Q: What does ωB97M-V//r2SCAN+rVV10 give for the reaction AlCl3(N2H4)2* + 3 H* (on O) → Al vacancy holding 3 H + AlCl3(N2H4)2(g) at a top Al atom (originally bonded to 3 O) on clean α-Al2O3(0001) (1.37 nm² cell) (remark: not checked against measurements; a state may be metastable)?
A: The etch product desorption energy is 3.96 eV.

Q: What does HSE06 ΔSCF on r2SCAN+rVV10 geometries give for an F atom (in C5H3F6O2; bonded to C; one of 6 alike) of reacted hexafluoroacetylacetone (enol) (turned into C5H3F6O2 (with H from the slab, on Si)) on H-terminated Si(100)-(2×1) (one H per dimer atom) (coverage 0.85 per nm²) (remark: not checked against measurements; other products may be lower)?
A: The ΔE_B(F 1s) vs. F bonded to C in gas-phase Hhfac, mean of 6 alike atoms is -1.74 eV.

Task: estimate the optB88-vdW//rev-vdW-DF2 result for Al(N(CH3)2)2(acac) adsorbed on Al/Cu-terminated θ-CuAl2(101) (acac: acetylacetonate) (remark: the same calculation in rev-vdW-DF2 missed its lab check on binding energies).
Answer: ΔG of adsorption at 200 °C and a pressure of 10 Pa, harmonic adsorbate model -0.62 eV, ΔG of adsorption at 300 °C and a pressure of 10 Pa, harmonic adsorbate model -0.29 eV and ΔG of adsorption at 400 °C and a pressure of 10 Pa, harmonic adsorbate model 0.03 eV

Task: estimate the optB88-vdW//rev-vdW-DF2 result for the surface reaction Ti(CH3)Cl* → TiCl* + CH3* on C54 TiSi2(131) (Si/Ti termination, a < b < c setting) (remark: the same calculation in rev-vdW-DF2 missed its lab check; the surface itself rearranges).
Answer: E_TS − E_IS, with the adsorbed reactant as initial state 1.18 eV

Task: estimate the r2SCAN+rVV10 result for the antipolar Pbca polymorph of Hf0.5Zr0.5O2 containing 6.25% lanthanum in its cation sublattice and 3.12% chlorine in its anion sublattice (stress-free, one quasi-random Hf15Zr15La2O62Cl2 cell).
Answer: CN_eff(La) 7.0, mean bond length at La sites 2.409 Å, CN_eff(Hf) 6.6, mean bond length at Hf sites 2.139 Å, CN_eff(Zr) 6.7 and mean bond length at Zr sites 2.156 Å

Task: estimate the r2SCAN+rVV10 result for a parallel-plate capacitor of wurtzite-type AlN(0001) with both Pt(111) plates grounded (8 cation planes thick, fcc Pt strained to fit the film, abrupt single-domain model, with 1/3 N added for each outermost cation at its top interface, polarized away from the top interface, planes counted from the interface that the polarization points away from) (remark: not checked against measurements; an electrode reconstructed).
Answer: cation–anion polar displacement along the film normal in cation plane 7 0.60 Å and cation–anion polar displacement along the film normal in cation plane 8 0.64 Å

Task: estimate the RPBE//rev-vdW-DF2 result for the step CH3CH2OH* + F* → CH3CH2O* + HF* on Rh(111) with a preadsorbed F coverage of 9.9 nm⁻² (1.01 nm² cell) (remark: not checked against measurements; an adsorbed state may be short-lived).
Answer: reaction energy relative to isolated adsorbed species, without coadsorbate interactions -0.23 eV

Q: What does r2SCAN+rVV10 on rev-vdW-DF2 geometries give for an ordered monolayer of the thiol C8H18S (R-SH → RS* + H*, R = octyl, H* on a surface anion) on bare Ga2O3(010) in its β phase (4.37 molecules per nm², 3 per cell) (remark: this kind of calculation missed its lab check; such changes were mostly too negative)?
A: The surface-dipole contribution to the work function change on coating (vacuum-level step, no band bending) is -1.39 eV.